Calculations on a Ga atom (neighbours O at 1.81, 1.82 and 1.93 Å; H at 1.65 Å; nearest metal Zn at 3.00 Å; 1.65 Å from the defect) at an O vacancy holding two H (charge +2; as one H on metal and a hydroxyl; the missing O was bonded to 1 Ga and 2 Zn; nearest metals Ga at 1.7 Å, Zn at 2.1 Å, Zn at 2.1 Å, Zn at 2.9 Å and Zn at 3.8 Å) in amorphous gallium zinc oxide with an atomic Ga:Zn ratio of 1:1 with r²SCAN (remark: such values missed their lab check; a learned potential made the glass) yield a ⁷¹Ga quadrupole coupling C_Q (eQV_zz/h) of 14.6 MHz and an electric field gradient asymmetry parameter of 0.76. With r²SCAN, we obtain for a Ga atom (bonded to 6 O; 3.13 Å from the defect) at an O vacancy (charge +2; the missing O was bonded to 3 Ga; nearest metals Ga at 2.1 Å, Ga at 2.1 Å, Ga at 2.2 Å, Ga at 3.1 Å and Ga at 3.1 Å) in Ga2O3 in the amorphous phase (remark: such values missed their lab check; a learned potential made the glass) a ⁷¹Ga quadrupole coupling C_Q (eQV_zz/h) of 10.3 MHz and an electric field gradient asymmetry parameter of 0.31. With r²SCAN, we obtain for a Ga atom (bonded to 5 O at 1.86 to 2.00 Å) in amorphous Ga-Zn oxide (Ga:Zn = 5:1) (defect-free, quenched sample 4) (remark: such values missed their lab check; a learned potential made the glass) a ⁷¹Ga quadrupole coupling C_Q (eQV_zz/h) of -14.7 MHz and an electric field gradient asymmetry parameter of 0.27.